Calculated properties

Task: estimate the GFN1-xTB (tight binding) result for NbW₂MoSe₈ (P3m1) (-3.6% biaxial (0001) strain at constant perpendicular cell length).
Answer: electronic density of states near the Fermi level (within about 0.4 eV) 0.320 states/eV per atom, ΔE vs. the undeformed cell 27.21 meV/atom and mean in-plane normal stress in the tension-positive convention -6.803 GPa

Task: estimate the GGA-PBEsol result for Nb₅Ti₃N₈ (P2/m) (remark: doubtful: the average over energy may be far from the value at the Fermi level itself, and can even change the other way).
Answer: electronic density of states near the Fermi level (within about 0.4 eV) 0.443 states/eV per atom

Q: What does GGA-PBEsol give for InLi₇O₄ (Pmmm)?
A: The electronic density of states near the Fermi level (within about 0.4 eV) is 0.231 states/eV per atom.

Task: estimate the PBE+SOC result for Pb₂Si₄C₃Ge₃ (P3m1) (at the lattice parameters of Sn₂Si₄C₃Ge₃).
Answer: electronic density of states near the Fermi level (within about 0.4 eV) 0.116 states/eV per atom

Task: estimate the GGA-PBEsol result for YCr₅Fe₇ (Imm2).
Answer: electronic density of states near the Fermi level (within about 0.4 eV) 1.185 states/eV per atom, spin polarization near E_F -4.89 % and largest on-site spin moment 1.627 μ_B

Task: estimate the PBEsol+D3(BJ) result for NaPb5 (P-421m).
Answer: electronic density of states near the Fermi level (within about 0.4 eV) 0.417 states/eV per atom

Q: What does GGA-PBE give for B-phase vanadium dioxide (+2% biaxial (100) strain at constant perpendicular cell length)?
A: The electronic density of states near the Fermi level (within about 0.4 eV) is 0.433 states/eV per atom, the spin polarization near E_F is 95.24 %, the largest on-site spin moment is 0.942 μ_B, the ΔE vs. the undeformed cell is 11.11 meV/atom and the mean in-plane normal stress in the tension-positive convention is 7.155 GPa.

Task: estimate the rev-vdW-DF2 result for Ta₃CN₂ (Amm2) (uniaxial strain ε = +0.75% along [010]).
Answer: electronic density of states near the Fermi level (within about 0.4 eV) 0.231 states/eV per atom

Q: What does GGA-PBEsol give for NbAl₅ (P6₃22) (remark: doubtful)?
A: The electronic density of states near the Fermi level (within about 0.4 eV) is 0.505 states/eV per atom.

Task: estimate the DFT-LDA result for Tl₅Bi₃ (I4/mcm) (+1.5% [100] uniaxial strain, lateral dimensions fixed).
Answer: electronic density of states near the Fermi level (within about 0.4 eV) 0.530 states/eV per atom, ΔE vs. the undeformed cell 1.199 meV/atom and uniaxial stress σ (positive in tension) 0.825 GPa

Task: estimate the r²SCAN result for Nb2CN (Fd-3m).
Answer: electronic density of states near the Fermi level (within about 0.4 eV) 0.338 states/eV per atom and ΔE vs. Imma order -14.37 meV/atom

Task: estimate the GGA-PBEsol result for TaW3C2 (P63/mmc) (-1.5% biaxial strain in the (10-10) plane).
Answer: electronic density of states near the Fermi level (within about 0.4 eV) 0.669 states/eV per atom, ΔE vs. the undeformed cell 8.188 meV/atom and mean in-plane normal stress in the tension-positive convention -6.231 GPa